Calculated properties

## IrScSi₃ [I4mm, no. 107]
DFT-PBE results
heat of formation: -0.59 eV atom⁻¹

## Al₃B₅N₈ [Amm2, no. 38], at 2 GPa
r²SCAN+D3(BJ) results
remark: doubtful
direction-averaged hole mass m_h (harmonic mean): 1.088 m_e

## CaSrO₂ [P6̄m2, no. 187], ε = +2% along [11̄00], all other strain components zero
WC results
remark: doubtful
conduction-band effective mass: 0.78 m_e

## CoAg [R3̄m, no. 166]
vdW-DF2 results
near-Fermi-level density of states (DOS, window half-width ≈ 0.2 eV): 0.962 states/eV per atom
mean Fermi speed: 3.585 10⁵ m/s
electron spin polarization in an energy window around E_F: -70.68 %
highest spin moment of any atom: 1.729 μ_B

## SnHgSeTe [P4/mmm, no. 123]
PET-MAD-S 1.6 (machine-learned potential) results
bulk modulus B: 51 GPa

## NaLaSn2O6 [Fm-3m], at 7.5 GPa
DFT (LDA) results
calculated band gap: 2.48 eV

## FeBi₂ScO₆ [R3, no. 146], (0001) in-plane biaxial strain of +3%
PBE0 results
magnetic moment per atom: 0.50 μB per atom

## HZO (HfZrO₄) [I4̄m2, no. 119]
DFT-PBE results
G_VRH: 39.97 GPa
VRH-averaged elastic modulus E: 111.7 GPa
elastic modulus C11: 331.1 GPa
elastic modulus C12: 103.2 GPa
elastic modulus C13: 139.0 GPa